DFT results

At the RPBE//rev-vdW-DF2 level, the decomposition of surface-bound NH$_3$ to surface-bound NH$_2$ and H on Ru(0001) with 2.9 coadsorbed CH$_2$CHCH$_2$ per nm² (periodic surface cell of 1.02 square nanometres) (remark: not checked against measurements) shows an energy change of the surface reaction, each species adsorbed on its own of -0.15 eV.

According to HSE06 on r²SCAN geometries, an O atom (bonded to 1 In and 2 Zn; 3.35 Å from the defect) at an O vacancy holding two H (charge +2; as one H on metal and a hydroxyl; the missing O was bonded to 4 In; nearest metals In at 1.9 Å, In at 2.4 Å, In at 2.5 Å, In at 2.9 Å and Zn at 3.5 Å) in non-crystalline In-Zn oxide of metal composition In:Zn = 2:1 (remark: such values missed their lab check; a learned potential made the glass) has a ¹⁷O C_Q of -1.99 MHz.

At the r²SCAN molecular dynamics level, the recoil ejection of MoN from the surface of N-modified Mo(110) (7.2 N nm⁻² added to the bare surface) (collective kick of the MoN unit (shared ligands in) along the surface normal, outward, 10 Mo–Mo, 1 Mo–N and 2 N–Mo bonds to the surface, Mo at −1.01 Å relative to the highest atom, 0.84 nm² cell, 0 K, one 16.71 eV trajectory) shows an exit angle relative to the surface normal as the molybdenum breaks free of 23 degrees, an in-plane kinetic energy of Mo on leaving the surface of 0.44 eV, an instantaneous kinetic energy of the substrate atoms as the Mo breaks clear of 1.77 eV and a Δr$_{max}$ of the slab atoms as the ejected Mo comes clear of 1.48 Å.

According to r²SCAN+rVV10, a freestanding HfO$_2$ membrane with (111) faces and 5 cation layers, derived from the monoclinic P21/c polymorph (1 × 3 O removed and 1 × 2 N added per 49 Å² of each surface) (remark: not checked against measurements) has an average N–cation bond length for N coordinated by 4 cations in the film interior of 2.12 Å and a mean net atomic charge (Bader) of N with 4 nearest-neighbour cations, film interior of -1.69 e.